DFT results

near-interfacial V_O in an amorphous HfO2/InGaZn4O7 bilayer, both layers amorphous, distance from interface 1 into the amorphous InGaZn4O7: 6.7 Å; HISS (remark: one site in one model; one charge is only metastable; a lower structure may be missing; the same calculation in HSE06 missed its lab check); transition level above valence band of amorphous InGaZn4O7 (+2/+1) 4.73 eV
Al_Zn + H near the interface of amorphous Al2O3 on amorphous InGaZn4O7, distance from interface 1 into the amorphous InGaZn4O7: 0.1 Å; DFT-HSE06 (remark: one site in one model; one charge is only metastable; the passivant doesn't stay bonded at the defect; its depth differs with its charge; this method missed its lab check); transition level above valence band of amorphous InGaZn4O7 (+2/+1) 5.21 eV